Computed values

cubic AcIn3 (Pm-3m, #221) by r2SCAN => net magnetic moment 0.00 μB per atom
monoclinic Na3NiFe2O6 (C2/m, #12) by r²SCAN+U (remark: the magnetic order is undecided) => net magnetic moment 0.00 μB per atom
monoclinic CuHg2AsS4 (Cm, #8) by r²SCAN+rVV10 => net magnetic moment 0.00 μB per atom
PbFeF7 (C2/c) by r²SCAN+U => net magnetic moment 0.00 μB per atom
BiAlIrO6 (P312) by HSE06 => net magnetic moment 0.00 μB per atom
triclinic CuMnCr2O6 (P1, #1) by r2SCAN => net magnetic moment 0.80 μB per atom
monoclinic NiMnSbO6 (C2/m, #12) by r2SCAN => net magnetic moment 0.44 μB per atom
cubic LiBaAlF6 (F-43m, #216) by r²SCAN0 => net magnetic moment 0.00 μB per atom
hexagonal Fe5Co4Ga (P63/mmc, #194) by r2SCAN => net magnetic moment 1.98 μB per atom
tetragonal ScHfSi (I4/mmm, #139) by PBE => net magnetic moment 0.00 μB per atom
cubic MgHfPt2 (Fm-3m, #225) by r2SCAN => net magnetic moment 0.00 μB per atom
rhombohedral TlLa2Cl7 (R3, #146) by HSE06 => net magnetic moment 0.00 μB per atom
tetragonal BaCuSF (P4/nmm, #129) by r²SCANh => net magnetic moment 0.00 μB per atom
tetragonal ZrVCo4Ga2 (P4/mmm, #123) by r2SCAN => net magnetic moment 0.00 μB per atom
rhombohedral KZr3Te6 (R-3, #148) by r²SCAN+rVV10 => net magnetic moment 0.00 μB per atom
LaGdSc2O6 (Pmc21) by PBE => net magnetic moment 0.00 μB per atom
rhombohedral CaLuIr3Si (R-3m, #166) by r2SCAN => net magnetic moment 0.00 μB per atom
orthorhombic TiTaNi (Fddd, #70) by PBE => net magnetic moment 0.00 μB per atom
orthorhombic HfSnSe2S (Pmn21, #31) by HSE06+D3 => net magnetic moment 0.00 μB per atom
triclinic Rb2Fe3U2O10 (P1, #1) by r²SCAN+U => net magnetic moment 0.00 μB per atom
CsFeSi2O6 (P1) by r²SCAN+U => net magnetic moment 0.00 μB per atom
tetragonal ScAg4 (I4/m, #87) by r2SCAN => net magnetic moment 0.00 μB per atom
CdI2-type SiS2 by rev-vdW-DF2 => net magnetic moment 0.00 μB per atom
tetragonal BeB2S4 (I-4, #82) by r2SCAN => net magnetic moment 0.00 μB per atom